Q: What does HSE06, on r2SCAN+rVV10's cells give for tetragonal CsAgBr2 in I-4m2?
A: The slope of the HSE06 band gap with pressure is 72 meV per GPa and the HSE06 gap's slope with the logarithm of the volume is -1.70 eV.

Task: estimate the HSE06, on r2SCAN's cells result for PbHgF6 in R-3.
Answer: slope of the HSE06 band gap with pressure 40 meV per GPa and HSE06 gap's slope with the logarithm of the volume -0.77 eV

Q: What does HSE06, on r2SCAN's cells give for rhombohedral AgHgF3 in R3c?
A: The slope of the HSE06 band gap with pressure is -21 meV per GPa and the HSE06 gap's slope with the logarithm of the volume is 1.19 eV.

Q: What does HSE06, on r2SCAN's cells give for AgVF6 in R-3?
A: The slope of the HSE06 band gap with pressure is -55 meV per GPa and the HSE06 gap's slope with the logarithm of the volume is 0.94 eV.

Task: estimate the HSE06, on r2SCAN+rVV10's cells result for Sr4SiI4 in P21/m.
Answer: slope of the HSE06 band gap with pressure -194 meV per GPa and HSE06 gap's slope with the logarithm of the volume 1.40 eV

Q: What does HSE06, on r2SCAN+rVV10's cells give for monoclinic Sr3CaSiI4 in C2/m?
A: The slope of the HSE06 band gap with pressure is -200 meV per GPa and the HSE06 gap's slope with the logarithm of the volume is 3.53 eV.

Task: estimate the HSE06, on r2SCAN+rVV10's cells result for orthorhombic ordered Cs2Mg0.5Cd0.5Se2 in I222.
Answer: slope of the HSE06 band gap with pressure 154 meV per GPa and HSE06 gap's slope with the logarithm of the volume -3.35 eV

Task: estimate the HSE06, on r2SCAN's cells result for rhombohedral TlBiF6 in R-3.
Answer: slope of the HSE06 band gap with pressure -267 meV per GPa and HSE06 gap's slope with the logarithm of the volume 5.29 eV

Task: estimate the HSE06, on r2SCAN's cells result for trigonal Th2N2Se in P-3m1.
Answer: slope of the HSE06 band gap with pressure -10 meV per GPa and HSE06 gap's slope with the logarithm of the volume 1.19 eV

Task: estimate the HSE06, on r2SCAN+rVV10's cells result for tetragonal RbNaS in P4/nmm.
Answer: slope of the HSE06 band gap with pressure 160 meV per GPa and HSE06 gap's slope with the logarithm of the volume -4.22 eV